SrSn$_{2}$O$_{3}$ (Pcca, orthorhombic) / r2SCAN+rVV10 / hydrostatic pressure coefficient of the energy gap: -282 meV/GPa / calculated band gap volume deformation potential: 4.30 eV / calculated direct band gap deformation potential ∂E$_{g}$,dir/∂ln V: 4.79 eV / bulk modulus of elasticity: 15.2 GPa
Na$_{2}$TaVSe$_{4}$ (P$\bar{6}$m2, hexagonal) / r2SCAN / first-neighbor distance r(V–Se): 2.58 Å / first-neighbor distance r(Ta–Se): 2.63 Å / first-neighbor distance r(Na–Se): 2.92 Å